Computed values

| crystal | space group | method | result |
|---|---|---|---|
| Ni3ZnO7 | #148 | r2SCAN+U | stiffness coefficient c15 1.4 GPa |
| Cs4U3Mo3O20 | P1 | r2SCAN | stiffness coefficient c45 -1.2 GPa; stiffness coefficient c46 1.6 GPa; stiffness coefficient c56 -0.9 GPa |
| Ir2Ca2Si2B | #12 | r2SCAN | stiffness coefficient c44 46.1 GPa; stiffness coefficient c55 66.6 GPa; stiffness coefficient c66 74.9 GPa; stiffness coefficient c15 -20.5 GPa; stiffness coefficient c25 8.3 GPa; stiffness coefficient c35 27.8 GPa |
| MoInBiO6 | #163 | r2SCAN | stiffness coefficient c11 254 GPa; stiffness coefficient c12 133 GPa; stiffness coefficient c13 94.3 GPa; stiffness coefficient c33 136 GPa; stiffness coefficient c44 64.1 GPa; stiffness coefficient c15 16.6 GPa |
| NiP2O7 | P-1 | r2SCAN+U | stiffness coefficient c24 5.4 GPa; stiffness coefficient c25 7.4 GPa; stiffness coefficient c26 -13.3 GPa; stiffness coefficient c34 1.4 GPa; stiffness coefficient c35 15.9 GPa; stiffness coefficient c36 -0.6 GPa |
| Ba6Pt2Zn | P-31m | r2SCAN | stiffness coefficient c11 31.3 GPa; stiffness coefficient c12 13.3 GPa; stiffness coefficient c13 11.3 GPa; stiffness coefficient c33 26.8 GPa; stiffness coefficient c44 8.1 GPa; stiffness coefficient c15 -1.3 GPa |
| Pu(SeO3)2 | P21/c | r2SCAN | stiffness coefficient c11 140 GPa; stiffness coefficient c12 35.3 GPa; stiffness coefficient c13 23.8 GPa; stiffness coefficient c22 96.6 GPa; stiffness coefficient c23 32.7 GPa; stiffness coefficient c33 46.6 GPa |
| Ti2In3FeO10 | #4 | r2SCAN+U | stiffness coefficient c11 397 GPa; stiffness coefficient c12 168 GPa; stiffness coefficient c13 117 GPa; stiffness coefficient c22 324 GPa; stiffness coefficient c23 115 GPa; stiffness coefficient c33 268 GPa |
| Ti2HfTe4 | #12 | r2SCAN+rVV10 | stiffness coefficient c11 128 GPa; stiffness coefficient c12 37.1 GPa; stiffness coefficient c13 28.1 GPa; stiffness coefficient c22 89.6 GPa; stiffness coefficient c23 27.5 GPa; stiffness coefficient c33 105 GPa |
| CrScBi2O6 | #14 | r2SCAN+U | stiffness coefficient c46 1.5 GPa |
| C9H8N2O6 | #2 | r2SCAN+rVV10 | stiffness coefficient c24 -12.2 GPa; stiffness coefficient c25 -6.4 GPa; stiffness coefficient c26 10.6 GPa; stiffness coefficient c34 -4.0 GPa; stiffness coefficient c35 -0.4 GPa; stiffness coefficient c36 4.3 GPa |
| CuRu5Si4 | #123 | r2SCAN | stiffness coefficient c11 461 GPa; stiffness coefficient c12 159 GPa; stiffness coefficient c13 165 GPa; stiffness coefficient c33 409 GPa; stiffness coefficient c44 74.6 GPa; stiffness coefficient c66 97.2 GPa |
| NbAgF6 | #132 | r2SCAN | stiffness coefficient c11 54.6 GPa; stiffness coefficient c12 38.0 GPa; stiffness coefficient c13 32.4 GPa; stiffness coefficient c33 52.0 GPa; stiffness coefficient c44 1.0 GPa; stiffness coefficient c66 8.2 GPa |
| RhNi2Te6 | #162 | r2SCAN+rVV10 | stiffness coefficient c11 135 GPa; stiffness coefficient c12 55.2 GPa; stiffness coefficient c13 28.3 GPa; stiffness coefficient c33 52.2 GPa; stiffness coefficient c44 16.5 GPa; stiffness coefficient c15 6.2 GPa |
| CuNb2 | #69 | r2SCAN | stiffness coefficient c44 63.8 GPa; stiffness coefficient c55 86.4 GPa; stiffness coefficient c66 32.2 GPa |
| Bi4P6Se18 | #2 | r2SCAN+rVV10 | stiffness coefficient c45 -1.3 GPa; stiffness coefficient c46 -0.3 GPa; stiffness coefficient c56 1.8 GPa |
| MnKSb | #129 | r2SCAN+rVV10 | stiffness coefficient c11 65.5 GPa; stiffness coefficient c12 6.2 GPa; stiffness coefficient c13 17.5 GPa; stiffness coefficient c33 42.4 GPa; stiffness coefficient c44 11.9 GPa; stiffness coefficient c66 23.9 GPa |
| InAu2Sr2 | #15 | r2SCAN | stiffness coefficient c11 60.6 GPa; stiffness coefficient c12 28.7 GPa; stiffness coefficient c13 43.5 GPa; stiffness coefficient c22 71.8 GPa; stiffness coefficient c23 40.8 GPa; stiffness coefficient c33 77.9 GPa |
| SnBaAs | #129 | r2SCAN+rVV10 | stiffness coefficient c11 53.2 GPa; stiffness coefficient c12 42.5 GPa; stiffness coefficient c13 7.3 GPa; stiffness coefficient c33 111 GPa; stiffness coefficient c44 1.6 GPa; stiffness coefficient c66 39.3 GPa |
| ScNa3F6 | #14 | r2SCAN | stiffness coefficient c46 -0.1 GPa |
| ZnAgCa2F8 | #2 | r2SCAN | stiffness coefficient c11 93.1 GPa; stiffness coefficient c12 46.8 GPa; stiffness coefficient c13 62.5 GPa; stiffness coefficient c22 144 GPa; stiffness coefficient c23 41.6 GPa; stiffness coefficient c33 98.5 GPa |
| Y5SnS5 | C2/m | r2SCAN+rVV10 | stiffness coefficient c11 127 GPa; stiffness coefficient c12 20.4 GPa; stiffness coefficient c13 41.9 GPa; stiffness coefficient c22 182 GPa; stiffness coefficient c23 23.2 GPa; stiffness coefficient c33 149 GPa |
| B2CS | I-42d | r2SCAN | stiffness coefficient c11 474 GPa; stiffness coefficient c12 72.1 GPa; stiffness coefficient c13 98.2 GPa; stiffness coefficient c33 494 GPa; stiffness coefficient c44 251 GPa; stiffness coefficient c66 237 GPa |
| Pt2Pd7Fe2 | #2 | r2SCAN | stiffness coefficient c24 12.3 GPa; stiffness coefficient c25 -11.1 GPa; stiffness coefficient c26 29.0 GPa; stiffness coefficient c34 3.5 GPa; stiffness coefficient c35 25.9 GPa; stiffness coefficient c36 -6.5 GPa |
| SnIn5Ca2 | #55 | r2SCAN | stiffness coefficient c44 23.9 GPa; stiffness coefficient c55 23.8 GPa; stiffness coefficient c66 17.7 GPa |
| Ta5B2P | #140 | r2SCAN | stiffness coefficient c11 525 GPa; stiffness coefficient c12 134 GPa; stiffness coefficient c13 152 GPa; stiffness coefficient c33 478 GPa; stiffness coefficient c44 200 GPa; stiffness coefficient c66 163 GPa |
| VMnO4 | #74 | r2SCAN+U | stiffness coefficient c11 336 GPa; stiffness coefficient c12 176 GPa; stiffness coefficient c13 35.9 GPa; stiffness coefficient c22 415 GPa; stiffness coefficient c23 33.4 GPa; stiffness coefficient c33 135 GPa |
| C4H6N6O3 | #15 | r2SCAN+rVV10 | stiffness coefficient c46 0.2 GPa |
| Ga2ZnMg2 | #38 | r2SCAN | stiffness coefficient c11 74.3 GPa; stiffness coefficient c12 28.5 GPa; stiffness coefficient c13 46.6 GPa; stiffness coefficient c22 133 GPa; stiffness coefficient c23 40.8 GPa; stiffness coefficient c33 104 GPa |
| ScSi2 | #63 | r2SCAN | stiffness coefficient c11 183 GPa; stiffness coefficient c12 69.3 GPa; stiffness coefficient c13 71.3 GPa; stiffness coefficient c22 112 GPa; stiffness coefficient c23 37.1 GPa; stiffness coefficient c33 240 GPa |
| ZnRhHf4 | #123 | r2SCAN | stiffness coefficient c11 217 GPa; stiffness coefficient c12 96.0 GPa; stiffness coefficient c13 106 GPa; stiffness coefficient c33 168 GPa; stiffness coefficient c44 84.6 GPa; stiffness coefficient c66 59.8 GPa |
| CaSnAs2O8 | #12 | r2SCAN | stiffness coefficient c44 59.7 GPa; stiffness coefficient c55 49.3 GPa; stiffness coefficient c66 32.8 GPa; stiffness coefficient c15 -24.3 GPa; stiffness coefficient c25 -14.7 GPa; stiffness coefficient c35 -11.2 GPa |